Calculated properties

Al$_2$Zn$_2$Y (I4/mmm, no. 139) was studied in SevenNet-0 (machine-learned potential), where its bulk elastic modulus equals 81 GPa.
InCaGeH (P3m1, no. 156) was studied in GGA-PBEsol, where its C$_{33}$ equals 56.26 GPa, its C$_{44}$ equals 29.97 GPa, its ν (Hill average) equals 0.226, its longitudinal sound speed in the polycrystalline material equals 4.299 km/s, its speed of sound (shear waves, polycrystal) equals 2.557 km/s and its elastic Debye temperature θ$_D$ equals 312.7 K.
Within vdW-DF-cx, Li$_4$PoTe (P4/mmm, no. 123) is found to have a mixing enthalpy with respect to Fm$\bar{3}$m Li$_2$Po and Fm$\bar{3}$m Li$_2$Te of 1.859 meV/atom.
Sn$_5$Ge$_2$Si$_3$ (Imm2, no. 44) ((100) plane strained biaxially by -2.4%) was studied in r²SCAN, where its maximum first-shell Si–neighbour separation r$_{max}$ equals 2.596 Å and its strain perpendicular to the (100) plane equals 1.969 %.
InGa3Sb2As2 (R3m) was studied in PET-OMAD-S (machine-learned potential), where its frequency of the lowest Γ-point optical mode (negative values denote imaginary frequencies) equals 32.56 cm⁻¹.
Within GFN1-xTB (tight binding), Ga$_4$PAs$_2$Sb (Pmm2, no. 25) is found to have a volume of 25 Å3/atom.
Sn$_5$PbTe$_6$ (C2/m, no. 12) was studied in LDA (remark: doubtful: it includes the strain energy of another functional's geometry), where its E$_f$ equals -0.3 eV per atom.
Within B3PW91, Sc$_4$Sr$_3$O$_9$ (R$\bar{3}$m, no. 166) is found to have a theoretical band gap of 4.5 eV.
Within r²SCAN, molybdenum(VI) sulfide (MoS$_3$) (Imma, no. 74) ((001) plane strained biaxially by -1%) is found to have a near-Fermi-level density of states (DOS, window half-width ≈ 0.2 eV) of 0.687 states/eV per atom, a strain energy per atom of 2.292 meV/atom and an average of the two in-plane principal stresses (tension taken as positive) of -1.774 GPa.
Within GGA-PBEsol, Ca2SnO4 (Pnma) is found to have a static ε$_r$ of 9.
SrBa$_4$Te$_5$ (R$\bar{3}$m, no. 166) (+2.4% [0001] uniaxial strain) was studied in r²SCAN (remark: without LO-TO splitting), where its highest Γ-point phonon frequency equals 145 cm⁻¹.
Within GGA-PBEsol, Au$_2$RbCsI$_2$F$_4$ (Cm, no. 8) (remark: doubtful) is found to have a lattice parameter along the a axis of 9.919 Å.